Computed values

CrB-type SrSi in Cmcm by r²SCAN -> net spin moment 0.00 μB per atom
Co15Ni8B6 in Fm-3m by r²SCAN -> net spin moment 0.90 μB per atom
CsSrCl3 in Pnma by r²SCAN+rVV10 -> net spin moment 0.00 μB per atom
Sc2Ir in I4/mmm by GGA-PBE -> net spin moment 0.00 μB per atom
LuGa3 in Pm-3m by GGA-PBE -> net spin moment 0.00 μB per atom
PbGeO3 in R-3 by r²SCAN+rVV10 -> net spin moment 0.00 μB per atom
Ba2Cu2O3 in C2/m by r²SCAN -> net spin moment 0.00 μB per atom
LaAlI in R-3m by r²SCAN (remark: the magnetic order is undecided) -> net spin moment 0.05 μB per atom
Ca2AcCu2Si2 in C2/m by r²SCAN -> net spin moment 0.00 μB per atom
Tl2CdCl4 in C2/c by r²SCAN+rVV10 -> net spin moment 0.00 μB per atom
Zn(OH)F in Pnma by r²SCAN+rVV10 -> net spin moment 0.00 μB per atom
double perovskite Sr2AlNbO6 by GGA-PBEsol -> net spin moment 0.00 μB per atom
rucklidgeite (PbBi2Te4) in R-3m by r²SCAN+rVV10 -> net spin moment 0.00 μB per atom
CaZrNb2N4 in R-3m by GGA-PBE -> net spin moment 0.00 μB per atom
Mg2Cu in Fddd by r²SCAN -> net spin moment 0.00 μB per atom
Ba3Dy4O9 in R32 by r²SCAN (remark: 4f moments left out) -> net spin moment 0.00 μB per atom